compound, system, method, remark, QCC C_Q for Zn-67 [MHz], quadrupolar asymmetry parameter ηQ
a-InGaZnO4 (cooling rate 3 K/ps), "Zn atom (bonded to 4 O; 2.90 Å from the defect) at an O vacancy (charge 0; the missing O was bonded to 3 In; nearest metals In at 1.9 Å, In at 2.0 Å, In at 2.1 Å, Zn at 2.9 Å and Ga at 3.4 Å)", r²SCAN, such values missed their lab check; a learned potential made the glass, 18.2, 0.62